Computed values

## Ca2BiTaO6 [I4/m]
DFT (LDA) results
hole conductivity effective mass (directional harmonic mean): 0.465 m_0

## magnesium oxide (MgO)
DFT-r2SCAN results
hole conductivity effective mass (directional harmonic mean): 0.895 m_0

## Ca1 Mo1 O6 Zr1 [P312, trigonal]
LAK results
remark: doubtful
hole conductivity effective mass (directional harmonic mean): 3.795 m_0

## Hf1 O8 Ti3 [C2/m, monoclinic], +2% biaxial strain in the (100) plane
DFT-PBEsol results
hole conductivity effective mass (directional harmonic mean): 2.596 m_0
E_strain: 8.484 meV/atom
average in-plane stress (σxx + σyy)/2 (tensile > 0): 6.533 GPa

## Al3 B2 Ga1 P6 [Cm, monoclinic], -1.5% biaxial strain in the (100) plane
DFT-PBE results
hole conductivity effective mass (directional harmonic mean): 0.385 m_0
E_strain: 4.781 meV/atom
average in-plane stress (σxx + σyy)/2 (tensile > 0): -2.960 GPa

## Au2 Bi1 Sb1 Se4 [Cc, monoclinic]
PBE+D4 results
hole conductivity effective mass (directional harmonic mean): 1.522 m_0

## As1 Li2 O6 Ta1 [R-3, rhombohedral], on the lattice of Li2TaNbO6
PBE+U results
hole conductivity effective mass (directional harmonic mean): 7.297 m_0

## Mo1 S2 Se2 W1 [P-6m2, hexagonal]
PBE+D3(BJ) results
hole conductivity effective mass (directional harmonic mean): 0.753 m_0
G_VRH: 46.17 GPa
E_Hill: 110.6 GPa
elastic stiffness constant C11: 218.5 GPa
elastic stiffness constant C12: 45.54 GPa

## Al1 Ga3 O6 [R3, rhombohedral]
DFT-PBE results
hole conductivity effective mass (directional harmonic mean): 1.472 m_0

## Ba1 F2 Ge1 I2 [R-3m, rhombohedral]
rev-vdW-DF2 results
remark: doubtful
hole conductivity effective mass (directional harmonic mean): 1.870 m_0

## Al6 Ga1 P7 [R3m, rhombohedral]
DFT-PBE results
hole conductivity effective mass (directional harmonic mean): 0.348 m_0

## Cs1 I2 Li1 [P-3m1, trigonal]
DFT-PBEsol results
remark: doubtful
hole conductivity effective mass (directional harmonic mean): 0.800 m_0

## Cd1 S2 Zn1 [P3m1, trigonal], +3% uniaxial strain along [11-20]
PW91 results
hole conductivity effective mass (directional harmonic mean): 0.408 m_0
E_strain: 3.671 meV/atom
longitudinal stress in uniaxial tension (+) or compression (−): 1.640 GPa

## Al1 As3 In2 [Pm, monoclinic], +2.4% uniaxial strain along [100]
DFT-r2SCAN results
hole conductivity effective mass (directional harmonic mean): 0.111 m_0
E_strain: 4.155 meV/atom
longitudinal stress in uniaxial tension (+) or compression (−): 2.130 GPa

## Cl2 F2 Hg1 K2 [I4/mmm, tetragonal]
DFT-PBEsol results
hole conductivity effective mass (directional harmonic mean): 0.536 m_0

## w-boron nitride [P63mc, hexagonal], +0.75% biaxial strain in the (0001) plane
non-SCC DFTB (tight binding) results
hole conductivity effective mass (directional harmonic mean): 0.802 m_0
E_strain: 1.620 meV/atom
average in-plane stress (σxx + σyy)/2 (tensile > 0): 5.328 GPa